amorphous indium gallium oxide with an atomic In:Ga ratio of 3:1, O atom (bonded to 2 In and 2 Ga; 2.44 Å from the defect) at an O vacancy holding one H (charge +1; as H on metal; the missing O was bonded to 3 In and 1 Ga; nearest metals Ga at 2.0 Å, In at 2.1 Å, In at 2.2 Å, In at 2.4 Å and In at 3.6 Å) | HSE06 on r²SCAN geometries (remark: such values missed their lab check; a learned potential made the glass; the sign means little, as η is near 1) | ¹⁷O QCC (C_Q) 3.43 MHz
amorphous indium zinc oxide with an atomic In:Zn ratio of 5:1, O atom (bonded to 3 In and 1 Zn; to 4 In without the defect; 3.18 Å from the defect) at interstitial H (charge -1; as H on metal; nearest metals In at 1.9 Å, In at 1.9 Å, In at 3.2 Å, In at 3.2 Å and In at 3.5 Å) | HSE06 on r²SCAN geometries (remark: such values missed their lab check; a learned potential made the glass; usually not the lowest form at this charge; includes a lasting rearrangement of the glass) | ¹⁷O QCC (C_Q) 3.57 MHz
amorphous oxide with a metal composition of In:Ga:Zn = 4:1:1, O atom (bonded to 3 In; 3.71 Å from the defect) at an O vacancy with one H 4.2 Å away (charge -1; as H on metal; the missing O was bonded to 1 In and 2 Ga; the metals nearest to the vacant site are Zn at 1.7 Å, In at 1.8 Å, In at 2.3 Å, In at 2.4 Å and Ga at 3.5 Å) | HSE06 on r²SCAN geometries (remark: such values missed their lab check; a learned potential made the glass; metals trap two of the electrons, and in HSE06 such forms are almost never as stable as charge +1) | ¹⁷O QCC (C_Q) 5.73 MHz
amorphous indium gallium oxide with an atomic In:Ga ratio of 2:1, O atom (bonded to 2 In and 1 Ga; 2.60 Å from the defect) at an O vacancy holding one H (charge -1; as H on metal; the missing O was bonded to 2 In and 1 Ga; nearest metals Ga at 1.6 Å, In at 1.9 Å, In at 2.4 Å, In at 3.1 Å and Ga at 3.1 Å) | HSE06 on r²SCAN geometries (remark: such values missed their lab check; a learned potential made the glass; metals trap two of the electrons, and in HSE06 such forms are almost never as stable as charge +1; the sign means little, as η is near 1) | ¹⁷O QCC (C_Q) 4.29 MHz
amorphous gallium zinc oxide with an atomic Ga:Zn ratio of 2:1, O atom (bonded to 3 Ga at 1.87 to 1.94 Å), defect-free, quenched sample 6 | LAK on r²SCAN geometries (remark: such values missed their lab check; a learned potential made the glass) | ¹⁷O QCC (C_Q) 5.89 MHz
amorphous gallium zinc oxide with an atomic Ga:Zn ratio of 5:1, O atom (neighbours Ga at 1.87 Å (which has 4 O), Ga at 1.87 Å (4 O), Zn at 1.97 Å (4 O); 2.53 Å from the defect) at an O vacancy (charge 0; the missing O was bonded to 2 Ga and 1 Zn; nearest metals Ga at 1.4 Å, Ga at 1.6 Å, Zn at 2.3 Å, Ga at 2.8 Å and Ga at 3.2 Å) | LAK on r²SCAN geometries (remark: such values missed their lab check; a learned potential made the glass) | ¹⁷O QCC (C_Q) 4.77 MHz | electric field gradient asymmetry parameter 0.41
amorphous In-Zn oxide (In:Zn = 1:2), O atom (bonded to 2 In and 2 Zn; 3.76 Å from the defect) at an O vacancy (charge 0; the missing O was bonded to 5 Zn; nearest metals Zn at 1.7 Å, Zn at 1.8 Å, Zn at 2.0 Å, Zn at 2.1 Å and Zn at 2.5 Å) | DFT-r2SCAN (remark: such values missed their lab check; a learned potential made the glass; it may ionize in a larger cell) | ¹⁷O QCC (C_Q) 2.15 MHz | electric field gradient asymmetry parameter 0.77
amorphous oxide with a metal composition of In:Ga:Zn = 1:3:2, O atom (bonded to 2 In and 1 Zn; 3.81 Å from the defect) at interstitial H (charge -1; as a hydroxyl; nearest metals Ga at 2.5 Å, Zn at 2.5 Å, Zn at 2.6 Å, Ga at 2.7 Å and In at 2.9 Å) | HSE06 on r²SCAN geometries (remark: such values missed their lab check; a learned potential made the glass; metals trap two of the electrons, and in HSE06 such forms are almost never as stable as charge +1; includes a lasting rearrangement of the glass) | ¹⁷O QCC (C_Q) -4.22 MHz
amorphous indium zinc oxide with an atomic In:Zn ratio of 1:5, O atom (bonded to 4 Zn; 2.96 Å from the defect) at interstitial H (charge -1; as H on metal; nearest metals Zn at 1.6 Å, Zn at 1.8 Å, Zn at 2.2 Å, Zn at 3.3 Å and Zn at 3.3 Å) | HSE06 on r²SCAN geometries (remark: such values missed their lab check; a learned potential made the glass; usually not the lowest form at this charge; includes a lasting rearrangement of the glass) | ¹⁷O QCC (C_Q) -3.84 MHz
amorphous oxide with a metal composition of In:Ga:Zn = 10:1:1, O atom (bonded to 4 In; 3.36 Å from the defect) at an O vacancy (charge +2; the missing O was bonded to 3 In and 1 Ga; nearest metals Ga at 2.0 Å, In at 2.3 Å, In at 2.4 Å, In at 2.9 Å and In at 3.5 Å) | HSE06 on r²SCAN geometries (remark: such values missed their lab check; a learned potential made the glass; includes a lasting rearrangement of the glass) | ¹⁷O QCC (C_Q) -3.29 MHz
amorphous indium gallium oxide with an atomic In:Ga ratio of 1:5, O atom (bonded to 3 Ga at 1.82 to 1.96 Å) (the higher in coupling of 2 such), defect-free, quenched sample 5 | r²SCAN with semicore states (remark: such values missed their lab check; a learned potential made the glass) | ¹⁷O QCC (C_Q) 5.95 MHz
amorphous gallium zinc oxide with an atomic Ga:Zn ratio of 1:5, O atom (bonded to 2 Ga and 1 Zn; 3.60 Å from the defect) at an O vacancy (charge 0; the missing O was bonded to 2 Ga and 1 Zn; nearest metals Ga at 1.6 Å, Ga at 1.8 Å, Zn at 2.5 Å, Zn at 3.0 Å and Zn at 3.4 Å) | DFT-r2SCAN (remark: such values missed their lab check; a learned potential made the glass) | ¹⁷O QCC (C_Q) 5.25 MHz | electric field gradient asymmetry parameter 0.71